Calculated properties

compound & space group & system & method & result & experiment \\
\hline
tetragonal CdSc$_{2}$O$_{4}$ & P$\bar{4}$2m & - & B3LYP & lowest optical phonon frequency at Γ (imaginary shown as negative) 110.4 cm-1 & - \\
anatase TiO$_{2}$ & I4$_{1}$/amd & (100) in-plane biaxial strain of +2% & DFT-r2SCAN & lattice constant c 9.782 Å; mass density 3.769 g/cm^3; average distance from each atom to its closest neighbor 1.936 Å; shortest center-to-vertex distance in the Ti coordination polyhedron 1.921 Å; d$_{max}$ from Ti to its first coordination shell 2.047 Å; perpendicular strain ε$_{⊥}$ along the (100) normal -1.605 % & unstrained TiO2 (anatase, I41/amd): a = 3.78, c = 9.49 Å, density 3.893 g/cm³ (298 K, X-ray diffraction) \\